Computed values

| crystal | space group | case | theory | remark | result |
|---|---|---|---|---|---|
| a-InGaO (In:Ga = 3:1) | - | O atom (bonded to 2 In and 1 Ga; 3.25 Å from the defect) at an O vacancy (charge 0; the missing O was bonded to 2 In and 1 Ga; nearest metals In at 1.9 Å, In at 2.1 Å, Ga at 2.1 Å, In at 3.4 Å and In at 3.5 Å) | HSE06 on r2SCAN geometries | such values missed their lab check; a learned potential made the glass; it may ionize in a larger cell | quadrupole coupling C_Q of ¹⁷O 5.79 MHz |
| gaseous GaCl2(OSiMe3) | - | name: dichloro(trimethylsiloxo)gallium | G0W0@ωB97X-D3(BJ)//ωB97X-D3(BJ) | not checked against measurements | binding energy of occupied level 14 (counted from the highest, with levels of like energy grouped) 23.1 eV; binding energy of occupied level 15 (counted from the highest, with levels of like energy grouped) 24.9 eV; binding energy of occupied level 16 (counted from the highest, with levels of like energy grouped) 25.4 eV; binding energy of occupied level 17 (counted from the highest, with levels of like energy grouped) 27.3 eV; binding energy of occupied level 18 (counted from the highest, with levels of like energy grouped) 27.9 eV; binding energy of occupied level 19 (counted from the highest, with levels of like energy grouped) 28.0 eV |
| TS of the oxidative addition Mo(CH$_{2}$CHCHCH$_{2}$)$_{2}$(g) + SiH$_{2}$Cl$_{2}$(g) → Mo(CH$_{2}$CHCHCH$_{2}$)$_{2}$(SiH$_{2}$Cl)Cl(g) | - | triplet path | ωB97X-D3(BJ) | - | magnitude of the imaginary frequency 85 cm-1; C-Si distance (additional bond between the two reactants) 2.54 Å; C-Si Mayer bond order (additional bond between the two reactants) 0.31; total Hirshfeld charge on the first reactant's atoms 0.10 e; net spin population on the first reactant's atoms 1.84 |
| trisilylamine adsorbed on bare monoclinic HfO2(001) | - | coverage 0.95 per nm², intact | HSE06-D3//r2SCAN+rVV10 | not checked against measurements; the surface is metastable, as it has a lower form; at best metastable, as a reacted form is lower in r2SCAN+rVV10; a bond of the surface opens | adsorption energy (negative if bound) -2.34 eV |
| C-type (bixbyite) In$_{2}$O$_{3}$(111) without adsorbates | - | surface O atom (bonded to H and 3 In; 0.1 Å above the adsorbate-free surface's top heavy atom) beside reacted HBr (split into Br (on In) and H (on O)), coverage 0.56 per nm² | PBEsol ΔSCF on r2SCAN+rVV10 geometries | its lab check passed, but had no case like this; other products may be lower | core-level O 1s binding energy (from the vacuum level of the adsorbate-free surface, calibrated to one measured line) 537.06 eV; core-level O 1s binding-energy shift (relative to the substrate's own line) 1.96 eV |
| wurtzite ZnO | P6$_{3}$mc | fluorine at the oxygen position paired with a zinc vacancy, net spin 2 μB at charge +1 and 1 μB at charge 0 | HISS | this method missed its lab check | transition level above valence band (+1/0) 0.90 eV; transition level below conduction band (+1/0) 2.56 eV |
| amorphous Al2O3 on amorphous InGaZnO4 | - | Ga atom (bonded to 3 O at 1.88 to 2.10 Å and 1 Zn at 2.46 Å; 1.4 Å from the defect's centre; 2.7 Å into the amorphous InGaZnO4 from the interface) at an O vacancy (charge 0; 3.9 Å into the amorphous InGaZnO4 from the interface) in a stack | HSE06 ΔSCF | atoms' shifts narrowly missed their lab check; one small model of the interface; includes a wider rearrangement of the stack | core-level Ga 2p binding-energy shift (relative to the mean line inside the amorphous InGaZnO4 without the defect) -1.20 eV |
| polar orthorhombic ZrO$_{2}$ (space group Pca2_1) with 6.25% of the cations replaced by La and 6.25% by Nb | - | (001) film at 0% biaxial strain, one quasi-random Zr28La2Nb2O64 cell, uniform polarization reversal with the polar and spacer layers swapping roles | HSE06 on r2SCAN+rVV10 geometries | not checked against measurements | switching barrier 21.2 meV per formula unit |
| a free-standing (001) film of 6 cation layers cut from antipolar orthorhombic (Pbca) ZrO2 | - | indexed on a 10.1 × 5.3 × 5.1 Å cell, bare, doped with 2 Gd for Zr and 1 O vacancy per 53 Å² cell, dopants in the outermost cation layer | LDA on r2SCAN+rVV10 geometries | not checked against measurements; includes a lasting rearrangement of the host | solution energy (taking up bixbyite Gd2O3 and giving off monoclinic ZrO2) -0.353 eV per Gd; change on doping in the vacuum-level step (face near the dopants minus far face) -0.07 eV |
| reaction Zr(CH3)CpCl2* + H* → ZrCpCl2* + CH4* on Al-terminated D023-ZrAl3(110) | - | - | rev-vdW-DF2 | this method puts whole depositions too far uphill | reaction energy (each species adsorbed separately) -0.61 eV |
| amorphous Si$_{3}$N$_{4}$ with one added Fe atom | - | charge +1, mean over cells' lowest sites | DFT (r2SCAN) | a learned potential made the glass; the guest binds to a flaw of the glass in some cells | Bader charge of Fe 0.88 e; net spin moment 3 μB |
| complex of Re(SiH$_{3}$)Cl$_{4}$ with SiH$_{3}$Cl resulting from gas-phase silyl group transfer between ReCl$_{5}$ and Si$_{2}$H$_{6}$ | - | triplet | PW6B95-D3(BJ)//ωB97X-D3(BJ) (ωB97X-V for some structures) | not checked against measurements; strong spin-orbit coupling is left out | enthalpy at 298 K relative to the separated reactants -85.4 kJ/mol |
| Ti diffusion along the Σ17 (530)[001] symmetric tilt grain boundary in bcc Mo | - | - | RPBE | the same calculation in r2SCAN missed its lab check; may depend on the cell's width | migration barrier of the Ti interstitial or interstitialcy (along [3-50]) 1.76 eV |
| intermediate of the gas-phase oxidative addition Pt(acac)2 + CH4 → PtH(acac)2(CH3) | - | singlet, with both the old and the new bonds; acac: acetylacetonate | r2SCAN-D4//ωB97X-D3(BJ) | not checked against measurements | enthalpy at 298 K relative to the separated reactants 152.9 kJ/mol |
| hydroxylated (0001) surface of α-Al$_{2}$O$_{3}$ at a bridging OH coverage of 15.3 nm⁻² | - | band of the symmetric Mo-F stretch of F bonded to Mo (one mode per cell) at the reacting site after the step O-H* + O-MoF5* → (O)2MoF4* + HF (earlier: MoF6 binds at O-H and loses F as HF), 1.4 nm² cell | DFT (PBEsol) | not checked against measurements; the product may have lower forms; less sure, as it couples to atoms that were held; rough, from few k-points | infrared intensity (per cell, summed over both in-plane directions) 200 km/mol |
| InGaZnO4 | P2/m | Sn on Ga's site next to a vacancy of In, with its cations ordered, on the In site with 6 O neighbours at a mean 2.19 Å, net spin 1 μB at charge -1 and 0 μB at charge -2 | hybrid DFT (HSE06) | the same atoms are lower as another defect; from an extrapolated curve; such barriers missed their lab check, and real ones can be far lower | Marcus capture barrier (electron capture at charge -1) 0.10 eV; classical capture barrier from the configuration-coordinate curves (hole capture at charge -2) 0.01 eV; Marcus capture barrier (hole capture at charge -2) 0.00 eV |